Compound & Symmetry & System & Method & Remark & ε(+1/+2) − E$_v$ [eV] & E$_c$ − ε(+1/+2) [eV] & ε(0/+1) − E$_v$ [eV] & E$_c$ − ε(0/+1) [eV] & ε(-1/0) − E$_v$ [eV] & E$_c$ − ε(-1/0) [eV] \\
\hline
boron nitride (BN) & No. 216 & Fe interstitial & hybrid DFT (HSE06) & a lower state may be missing; less sure for a partly filled d or f shell; the host's gap may be too narrow; this method missed its lab check & 2.34 & 3.45 & 3.62 & 2.17 & 4.73 & 1.06 \\